DFT results

With harmonic transition-state theory on optB88-vdW//rev-vdW-DF2, we obtain for the reaction Ni(CH2CHCH2)(Cp)* → Ni(CH2CCH2)(Cp)* + H* on Si-terminated NiSi2(111) (remark: the same calculation in rev-vdW-DF2 missed its lab check on barriers; only an estimate, as no saddle converged) a lg(k_fwd/s⁻¹) at 200 °C of 3.8, a lg(k_fwd/s⁻¹) at 300 °C of 5.5, a lg(k_fwd/s⁻¹) at 400 °C of 6.7, a log10 of the reverse rate constant in s⁻¹ at 300 °C, per site at unit coverages of 1.2 and a log10 of the reactive sticking probability at 300 °C of 0.0.
With RPBE ΔSCF on r2SCAN+rVV10 geometries, we obtain for an O atom (bonded to H and C, and to 2 Ta of the surface) of intact adsorbed MeOH on bare Ta(110) (coverage 0.81 per nm²) (remark: at best metastable, as a reacted form is lower) an O 1s core-level binding energy (CLBE, Fermi-level reference, aligned to one measured peak) of 533.78 eV.